crystal  space group  case  theory  remark  result
monoclinic HfO2  P21/c  Mg on Hf's site next to Zr on Hf's site, charge -1, spin 1/2, about C1 symmetry, nucleus: O with 3 Hf at 2.03 to 2.16 Å, 2.82 Å from the atom with the most spin  DD-PBE0 on HSE06 geometries  this charge is never the stable one  isotropic ¹⁷O hyperfine coupling a -6.15 MHz; axial ¹⁷O hyperfine coupling b (A∥ = a + 2b) -6.82 MHz; quadrupole coupling eQVzz/h of ¹⁷O -1.04 MHz; net spin on the atom (in its Voronoi cell) 0.038 electrons
sapphire (Al2O3)  -  Sc replacing Al (Sc_Al), charge -1, spin 1/2, about C1 symmetry, nucleus: O with 3 Al at 1.81 to 1.95 Å and 1 Sc at 2.19 Å, 2.19 Å from the atom with the most spin, the highest in isotropic coupling's size of 3 such  DD-PBE0 on HSE06 geometries  -  isotropic ¹⁷O hyperfine coupling a -6.13 MHz; axial ¹⁷O hyperfine coupling b (A∥ = a + 2b) -1.57 MHz; quadrupole coupling eQVzz/h of ¹⁷O 2.96 MHz; net spin on the atom (in its Voronoi cell) 0.019 electrons
monoclinic ZrO2  -  O vacancy complexed with Ti replacing Zr (V_O–Ti_Zr), charge 0, spin 1, on the O site with 3 Zr at a mean 2.09 Å, about C1 symmetry, nucleus: O with 2 Zr at 2.03 to 2.09 Å and 1 Ti at 2.04 Å, 2.04 Å from the atom with the most spin  HSE06 hybrid DFT  -  isotropic ¹⁷O hyperfine coupling a 2.66 MHz; axial ¹⁷O hyperfine coupling b (A∥ = a + 2b) -1.54 MHz; quadrupole coupling eQVzz/h of ¹⁷O 1.15 MHz; field-gradient asymmetry η 0.86; net spin on the atom (in its Voronoi cell) 0.031 electrons; net s spin on the atom (in its PAW sphere) -0.001 electrons
ordered Hf0.5Zr0.5O2  Pc, no. 7  N replacing O complexed with Al replacing Hf (N_O–Al_Hf), polar orthorhombic phase, Hf and Zr in alternate (001) planes, charge +1, spin 1/2, on the O site with 2 Hf and 1 Zr at a mean 2.11 Å, about C1 symmetry, nucleus: O with 2 Zr at 2.03 to 2.15 Å and 1 Hf at 2.09 Å, 2.61 Å from the atom with the most spin  HSE06 hybrid DFT  -  isotropic ¹⁷O hyperfine coupling a -9.24 MHz; axial ¹⁷O hyperfine coupling b (A∥ = a + 2b) -4.96 MHz; quadrupole coupling eQVzz/h of ¹⁷O 1.69 MHz; field-gradient asymmetry η 0.32; net spin on the atom (in its Voronoi cell) 0.028 electrons; net s spin on the atom (in its PAW sphere) 0.001 electrons